First-principles data

| Formula | Space group | System | Method | Remark | Result |
|---|---|---|---|---|---|
| orthorhombic Ba3SiCl2 | Immm | sulfur replacing chlorine, 1/10 substitution | r2SCAN meta-GGA | - | calculated gap between filled and empty levels 0.000 eV |
| rhombohedral radium strontium sulfide (RaSrS2) | R-3m | phosphorus replacing sulfur, 1/14 substitution | HSE06 hybrid DFT | - | calculated gap between filled and empty levels 1.201 eV; net spin moment of the cell 1 μB; largest spin moment on one atom 0.323 μB |
| tetragonal Al6PAs5 | P-4m2 | neutral arsenic vacancy (site 1 of 3), simulation box of 48 atoms | r2SCAN meta-GGA | - | calculated gap between filled and empty levels 0.000 eV |
| MgZnSnO4 | Cm | S substituting for O (site 5 of 6), 1 in 16 | GW (G₀W₀@r2SCAN) | - | calculated gap between filled and empty levels 1.661 eV |
| monoclinic lithium niobium iron oxide (Li4NbFe3O12) | P2 | cobalt replacing iron (site 2 of 3), 1/6 substitution | DFT (PBEsol) | not the ground state | calculated gap between filled and empty levels 0.000 eV |
| trigonal calcium manganese arsenide (CaMn2As2) | P-3m1 | tellurium replacing arsenic, 1/12 substitution | HSE06 hybrid DFT | - | calculated gap between filled and empty levels 0.000 eV |
| rhombohedral Bi2Sb2S3 | R-3m | neutral bismuth antisite on the antimony site, simulation box of 28 atoms | r2SCAN+D4 | - | calculated gap between filled and empty levels 0.000 eV |
| rhombohedral indium chromium oxide (InCrO2) | R-3m | magnesium replacing chromium, 1/7 substitution | r2SCAN meta-GGA | doubtful: the moment doesn't fit the electron count, so bands are partly filled on this k-mesh | calculated gap between filled and empty levels 0.000 eV |
| MgInBi | F-43m | neutral Mg interstitial, 24-atom cell | HSE06 hybrid DFT | - | calculated gap between filled and empty levels 0.000 eV |
| 2H-BaNiO3 | P6_3/mmc | silicon replacing oxygen, 1/18 substitution | DD-r2SCANH | - | calculated gap between filled and empty levels 1.893 eV; net spin moment of the cell 4 μB; largest spin moment on one atom 0.950 μB |
| tetragonal AcZnPO | P4/nmm | silicon replacing phosphorus, 1/8 substitution | optB88-vdW | - | calculated gap between filled and empty levels 0.000 eV |
| orthorhombic magnesium zinc oxide (Mg5ZnO6) | Pmmm | nitrogen replacing oxygen (site 3 of 4), 1/24 substitution | DD-RSH-CAM | - | calculated gap between filled and empty levels 3.723 eV; net spin moment of the cell 1 μB; largest spin moment on one atom 0.480 μB |
| RbZn4As3 | P4/mmm | neutral F interstitial, 32-atom cell | WC | - | calculated gap between filled and empty levels 0.000 eV |
| triclinic Rh6Sn6SbS5 | P1 | dopants on nearby sites | r2SCAN meta-GGA | - | calculated gap between filled and empty levels 0.000 eV |
| BaSi2 | P4332 | Li substituting for Si, 1 in 32 | N12 | - | calculated gap between filled and empty levels 0.000 eV |
| tungsten selenide (WSe2) | - | scandium replacing tungsten in a sheet, Sc doping level: 14.3% | HSE06 hybrid DFT | - | calculated gap between filled and empty levels 0.000 eV |
| trigonal tantalum niobium nitride (Ta3Nb4N7) | P3m1 | - | DFT (PBEsol) | - | calculated gap between filled and empty levels 0.000 eV |
| 1T-PtS2 | P-3m1 | Sb substituting for S, 8.33% Sb | DFT-LDA | - | calculated gap between filled and empty levels 0.000 eV |
| monoclinic yttrium scandium indium selenide (YSc2In3Se6) | C2/m | chlorine replacing selenium (site 1 of 2), 1/18 substitution | HSE06 hybrid DFT | - | calculated gap between filled and empty levels 0.000 eV |
| In3Ga3AlP7 | R3m | Cd substituting for In (site 3 of 3), 1 in 9 | HSE06 hybrid DFT | - | calculated gap between filled and empty levels 0.000 eV |
| monoclinic MgNiP2O7 | C2 | neutral oxygen vacancy (site 3 of 4), simulation box of 33 atoms | DD-r2SCANH | - | calculated gap between filled and empty levels 5.850 eV; net spin moment of the cell 6 μB; largest spin moment on one atom 1.825 μB |
| orthorhombic Cu2CdSiS2Se2 | Fmm2 | antimony replacing selenium, 1/8 substitution | HSE06 hybrid DFT | - | calculated gap between filled and empty levels 0.659 eV; net spin moment of the cell 1 μB; largest spin moment on one atom 0.228 μB |
| monoclinic SnGe4SSe4 | Cm | - | DFT (PBEsol) | - | calculated gap between filled and empty levels 0.179 eV |
| tetragonal cadmium indium selenide (CdIn2Se4) | I-42m | neutral cadmium vacancy, simulation box of 28 atoms | AM05 | doubtful: the cell, or its vacuum, may be too small for this result | calculated gap between filled and empty levels 0.038 eV |